formula; symmetry; case; theory; remark; result
alpha-Ga2O3; R-3c; As on Ga's site, neutral, 1e20 defects/cm³, averaged over directions; r2SCAN + T-matrix and Boltzmann transport; "this method missed its lab check; may not be converged in the phonon mesh"; "relative lowering of the 300 K lattice thermal conductivity 14 %; defect-induced thermal resistivity at room temperature 10 m K/kW"
β-SiC; -; substitutional Sc on the C site (Sc_C), q = +1, Sc relaxed into a vacancy–Sc_i-like complex, phonon–electron scattering omitted, n_def = 1 × 10^20 cm^-3; PBEsol (partly with r2SCAN force constants) + T-matrix and Boltzmann transport; "the same calculation in r2SCAN missed its lab check on dopants that give free carriers; the defect's scattering is probably a little low; may not be converged in the phonon mesh; from a small supercell, whose images affect the defect strongly"; "relative lowering of the 300 K lattice thermal conductivity 64 %; defect-induced thermal resistivity at room temperature 3.7 m K/kW"
zinc-blende GaAs; F-43m; As vacancy, charge state +1, free-carrier scattering neglected, defect concentration 1 × 10²⁰ cm⁻³; HSE06 (partly with r2SCAN force constants) + T-matrix and Boltzmann transport; "the same calculation in r2SCAN missed its lab check on dopants that give free carriers; the defect's scattering is probably a little low; a lower structure may have been missed; this charge state may not be the stable one"; "relative lowering of the 300 K lattice thermal conductivity 64 %; defect-induced thermal resistivity at room temperature 38 m K/kW"
diamond cubic Si; Fd-3m; substitutional Zr (Zr_Si), neutral, Zr relaxed off-center, defect concentration 1 × 10²⁰ cm⁻³; PBEsol (partly with r2SCAN force constants) + T-matrix and Boltzmann transport; "the same calculation in r2SCAN missed its lab check; from a small supercell, whose images affect the defect strongly"; "relative lowering of the 300 K lattice thermal conductivity 60 %; defect-induced thermal resistivity at room temperature 12 m K/kW"
wurtzite AlN; P6_3mc; Ni in an interstitial position (Ni_i), defect conc. 1E20/cm3, q = +2, 2 unpaired e⁻, directional avg., excl. free-carrier scattering; HSE06 (partly with r2SCAN force constants) + T-matrix and Boltzmann transport; "the same calculation in r2SCAN missed its lab check on dopants that give free carriers; the defect's scattering is probably a little low; leaves out scattering by the defect's spin or reorientation"; "relative lowering of the 300 K lattice thermal conductivity 55 %; defect-induced thermal resistivity at room temperature 3.6 m K/kW"
MgO; Fm-3m; substitutional Hf on the Mg site (Hf_Mg), charge state +2, free-carrier scattering neglected, defect concentration 1 × 10²⁰ cm⁻³; HSE06 (partly with r2SCAN force constants) + T-matrix and Boltzmann transport; "the same calculation in r2SCAN missed its lab check on dopants that give free carriers; the defect's scattering is probably a little low"; "relative lowering of the 300 K lattice thermal conductivity 35 %; defect-induced thermal resistivity at room temperature 9.6 m K/kW"
C; Fd-3m; substitutional Se (Se_C), charge state +2, free-carrier scattering neglected, defect concentration 1 × 10²⁰ cm⁻³; r2SCAN + T-matrix and Boltzmann transport; this method missed its lab check on dopants that give free carriers; "relative lowering of the 300 K lattice thermal conductivity 75 %; defect-induced thermal resistivity at room temperature 1.3 m K/kW"
zinc-blende AlSb; -; substitutional P on the Sb site (P_Sb), neutral charge state, defect density 1×10²⁰ cm⁻³; HSE06 (partly with r2SCAN force constants) + T-matrix and Boltzmann transport; the same calculation in r2SCAN missed its lab check; "relative lowering of the 300 K lattice thermal conductivity 52 %; defect-induced thermal resistivity at room temperature 16 m K/kW"
BN; F-43m; As on N's site, neutral, 1e20 defects/cm³; PBEsol (partly with r2SCAN force constants) + T-matrix and Boltzmann transport; the same calculation in r2SCAN missed its lab check; "relative lowering of the 300 K lattice thermal conductivity 60 %; defect-induced thermal resistivity at room temperature 1.7 m K/kW"
bixbyite In2O3; Ia-3; Mg on In's site, C2-symmetric In site, charge -1, no free-carrier scattering, 1e20 defects/cm³; PBEsol (partly with r2SCAN force constants) + T-matrix and Boltzmann transport; "the same calculation in r2SCAN missed its lab check on dopants that give free carriers; the defect's scattering is probably a little low"; "relative lowering of the 300 K lattice thermal conductivity 5.1 %; defect-induced thermal resistivity at room temperature 4.2 m K/kW"
alpha-Al2O3; R-3c; interstitial H, charge -1, no free-carrier scattering, 1e20 defects/cm³, averaged over directions; PBEsol (partly with r2SCAN force constants) + T-matrix and Boltzmann transport; "the same calculation in r2SCAN missed its lab check on dopants that give free carriers; the defect's scattering is probably a little low"; "relative lowering of the 300 K lattice thermal conductivity 13 %; defect-induced thermal resistivity at room temperature 4.0 m K/kW"
diamond-cubic Ge; Fd-3m; interstitial As, charge -1, no free-carrier scattering, 1e20 defects/cm³; HSE06 (partly with r2SCAN force constants) + T-matrix and Boltzmann transport; "the same calculation in r2SCAN missed its lab check on dopants that give free carriers; from a small supercell, whose images affect the defect strongly"; "relative lowering of the 300 K lattice thermal conductivity 52 %; defect-induced thermal resistivity at room temperature 16 m K/kW"
beta-Si3N4; P6_3/m; B in an interstitial position (B_i), defect charge +1, conc. 1E20 cm-3, w/o free-carrier scattering, directional avg.; PBEsol (partly with r2SCAN force constants) + T-matrix and Boltzmann transport; "the same calculation in r2SCAN missed its lab check on dopants that give free carriers; the defect's scattering is probably a little low; this method makes the pure crystal's conductivity far too high; a defect's relative effect may be much too large"; relative lowering of the 300 K lattice thermal conductivity 48 %
wurtzite GaN; P6_3mc; substitutional Sb on the Ga site (Sb_Ga), defect charge +2, conc. 1E20 cm-3, w/o free-carrier scattering, directional avg.; PBEsol (partly with r2SCAN force constants) + T-matrix and Boltzmann transport; "the same calculation in r2SCAN missed its lab check on dopants that give free carriers; the defect's scattering is probably a little low"; "relative lowering of the 300 K lattice thermal conductivity 37 %; defect-induced thermal resistivity at room temperature 2.6 m K/kW"
zinc-blende InP; -; substitutional Pt on the In site (Pt_In), charge state -1, free-carrier scattering neglected, defect concentration 1 × 10²⁰ cm⁻³; HSE06 (partly with r2SCAN force constants) + T-matrix and Boltzmann transport; "the same calculation in r2SCAN missed its lab check on dopants that give free carriers; the defect's scattering is probably a little low; rough, as its electronic state depends on the k-points; the force constants are rough"; "relative lowering of the 300 K lattice thermal conductivity 71 %; defect-induced thermal resistivity at room temperature 34 m K/kW"
tetragonal rutile SnO2; -; substitutional Au on the Sn site (Au_Sn), defect charge +1, conc. 1E20 cm-3, w/o free-carrier scattering, directional avg.; PBEsol (partly with r2SCAN force constants) + T-matrix and Boltzmann transport; "the same calculation in r2SCAN missed its lab check on dopants that give free carriers; the defect's scattering is probably a little low"; "relative lowering of the 300 K lattice thermal conductivity 16 %; defect-induced thermal resistivity at room temperature 5.0 m K/kW"
zinc-blende GeSi; F-43m; substitutional Ca on the Si site (Ca_Si), ordered model, q = -2, Ca relaxed off-site, without phonon–carrier scattering, n_def = 1×10²⁰ cm⁻³; HSE06 (partly with r2SCAN force constants) + T-matrix and Boltzmann transport; "the same calculation in r2SCAN missed its lab check on dopants that give free carriers; from a small supercell, whose images affect the defect strongly; the real, disordered material conducts heat much less well"; "relative lowering of the 300 K lattice thermal conductivity 74 %; defect-induced thermal resistivity at room temperature 21 m K/kW"
zinc-blende BP; -; substitutional Si on the B site (Si_B), charge state +1, free-carrier scattering neglected, defect concentration 1 × 10²⁰ cm⁻³; PBEsol (partly with r2SCAN force constants) + T-matrix and Boltzmann transport; the same calculation in r2SCAN missed its lab check on dopants that give free carriers; "relative lowering of the 300 K lattice thermal conductivity 43 %; defect-induced thermal resistivity at room temperature 1.5 m K/kW"
c-BAs; -; substitutional Ga on the B site (Ga_B), neutral charge state, defect density 1×10²⁰ cm⁻³; r2SCAN + T-matrix and Boltzmann transport; this method missed its lab check; "relative lowering of the 300 K lattice thermal conductivity 88 %; defect-induced thermal resistivity at room temperature 5.0 m K/kW"
ZnInGaO4; R3m; N on O's site, ordered model, (3 Ga + 1 Zn)-coordinated O site, neutral, 1 unpaired electron, 1e20 defects/cm³, averaged over directions; HSE06 (partly with r2SCAN force constants) + T-matrix and Boltzmann transport; "the same calculation in r2SCAN missed its lab check; leaves out scattering by the defect's spin or reorientation; the real, disordered material conducts heat much less well; probably a little high, from the phonon mesh"; "relative lowering of the 300 K lattice thermal conductivity 1.6 %; defect-induced thermal resistivity at room temperature 0.65 m K/kW"